formula & case & theory & remark & final-state (screening) part of the O 1s shift (relative to the substrate's own line) [eV] \\
\hline
hydroxylated wurtzite ZnO(0001), with 5.6 bridging OH per nm² & surface O atom (bonded to 3 Zn, and to Zn of the adsorbate; 0.1 Å below the adsorbate-free surface's top heavy atom) beside the adsorbed product of the step O-ZnEt* + O3 → O-Zn(OOOEt)* (earlier: ZnEt2 binds at O-H and loses Et as C2H6), coverage 0.92 per nm² & r2SCAN ΔSCF on r2SCAN+rVV10 geometries & its lab check passed, but had no case like this; the slab has an unscreened polarization field; the product may have lower forms & -0.03 \\